According to r²SCAN+rVV10, the reaction [C4H10O2Si]H* + Hf(NMe2)4 → [C4H10O2Si]Hf(NMe2)3* + HNMe2 (Hf(NMe2)4 = tetrakis(dimethylamido)hafnium) at a full inhibitor layer of butyltrihydroxysilane (bound by Si(nBu)(OH)3 + H* → SiC4H11O2* + H2O; 2.8 per nm²), less one molecule per cell, on amorphous SiO2 with 4.1 OH/nm² (cell footprint 1.45 nm²) (remark: not checked against measurements; from a constrained structure, not a true saddle; one patch of a glass that a learned potential made; the slab has a lower form) has an E_TS relative to the separated reactants of -1.12 eV and an E_TS − E_IS, with the adsorbed state as initial state (IS) of 0.01 eV.

At the ωB97M-V//r²SCAN+rVV10 level, the reaction N-H* + Ru(EtCp)2 → N-Ru(EtCp)* + EtCpH (Ru(EtCp)2 = bis(ethylcyclopentadienyl)ruthenium) on a-Si3N4 surface bearing 4.3 NH2 groups and 4.3 NH groups per nm² (cell footprint 1.16 nm²) (remark: r2SCAN+rVV10 missed its lab check on barriers; a higher saddle may lie on the way; a lower path may exist; its edge-sharing tetrahedra may be unusually reactive; one patch of a glass that a learned potential made; the slab has a lower form) shows an E_TS relative to the separated reactants of 1.99 eV.

According to RPBE//rev-vdW-DF2, HCO* dissociation to CO* + H* at the (10-11) surface of ruthenium (remark: not checked against measurements) has a ΔE_rxn (species adsorbed separately) of -0.81 eV.

According to rev-vdW-DF2//r²SCAN+rVV10, AlCl3 adsorbed on bare monoclinic ZrO2(001) (coverage 0.93 per nm², intact) (remark: not checked against measurements; the surface is metastable, as it has a lower form; at best metastable, as a reacted form is lower in r2SCAN+rVV10) has an E_ads (vs. ½ Al2Cl6) of -2.49 eV.

At the ωB97X-D3(BJ) level, gaseous MnCp(NH2) (name: amido(cyclopentadienyl)manganese) shows a shortest center-to-ligand Mn-C distance of 2.365 Å, a maximum Mn–C distance (central atom to ligand) of 2.371 Å, a R_Mn–N of 1.901 Å and a Cp(centroid)–Mn–N angle of 180 deg.

According to r²SCAN, W_Ga with added H near the a-HfO2/a-InGaZnO4 interface (z = 2.8 Å into amorphous InGaZnO4, with z = 0 at interface 1) (remark: one site in one model; binding against interstitial H probably comes from the glass's unlike sites, not an attraction; includes a wider rearrangement of the stack; an unsure charge correction; not checked against measurements) has an E_bind (> 0 if bound) relative to interstitial H 5.8 Å into amorphous InGaZnO4, E_F at mid-gap (a-InGaZnO4) of 0.41 eV.

At the CCSD(T)//ωB97X-D3(BJ) level, the gas-phase dissociative electron attachment e⁻ + GeH3(tBu) → GeH3⁻ + tBu (remark: not checked against measurements) shows a 0 K thermochemical threshold energy of 1.43 eV.

At the transition-state theory with Eckart tunneling on PW6B95-D3(BJ)//ωB97X-D3(BJ) level, the gas-phase reaction RuO4 + SiF(OH)(OSiH3)2 → RuO3(OSiF(OSiH3)2)(OH) (second reactant: a molecular model of a silanol beside a fluoride; surface modeled: silica) (remark: not checked against measurements) shows a base-10 logarithm of the limiting high-pressure rate constant k_∞ in cm³ molecule⁻¹ s⁻¹ at 100 °C of -31.6, a base-10 logarithm of the limiting high-pressure rate constant k_∞ in cm³ molecule⁻¹ s⁻¹ at 200 °C of -28.2, a base-10 logarithm of the limiting high-pressure rate constant k_∞ in cm³ molecule⁻¹ s⁻¹ at 300 °C of -26.0 and a base-10 logarithm of the limiting high-pressure rate constant k_∞ in cm³ molecule⁻¹ s⁻¹ at 400 °C of -24.4.

According to RPBE, NiAl (nickel monoaluminide) (Pm-3m, no. 221) (stretched equally in all directions within (111), thickness unconstrained) (remark: not checked against measurements; in r2SCAN an instability sets in before the peak) has a theoretical strength σ_th under biaxial loading (first maximum of true stress vs. strain) of 25.2 GPa and a nominal equibiaxial strain at the stress maximum of 18 %.

At the RPBE//r²SCAN+rVV10 level, the reaction Si2H5* + H* → SiH2* + SiH4(g) (elimination from an adsorbed fragment; the group's SiH3 leaves with the other site's H) at neighbouring atoms of two dimers in one row (Si-Si2H5 and Si-H) on otherwise H-terminated Si(001)-(2×1) (cell cross-section 2.36 nm² parallel to the surface) (remark: not checked against measurements) shows an energy change of reaction, final state = separated products of 0.93 eV, a reaction energy, final state = products on the surface before desorption of 1.11 eV and a desorption energy of the volatile product of -0.18 eV.

According to r²SCAN, Ba-substituted polar orthorhombic ZrO2 with Ba on 6.25% of cation sites and 3.12% of the O sites vacant to compensate it ((111) film, in-plane biaxial strain +2%, a single quasi-random Zr30Ba2O62 configuration) (remark: not checked against measurements; the polar phase is strongly distorted) has an a-axis lattice parameter of 5.323 Å, a lattice constant b of 5.125 Å and a unit-cell parameter c of 5.197 Å.

At the r²SCAN ΔSCF on r²SCAN+rVV10 geometries level, a C atom (in CO2; bonded to 2 O, and to O of the surface) of reacted CO2 (turned into CHO3 (with OH from the slab, on In and Zn)) on amorphous InGaZnO4 with 6.9 OH groups/nm² (coverage = 0.86/nm2) (remark: not checked against measurements; one small patch, and a learned potential made the glass; the surface is metastable, as it has a lower form; other products may be lower) shows a C 1s initial-state shift vs. C bound to 2 O in CO2(g) of 0.07 eV.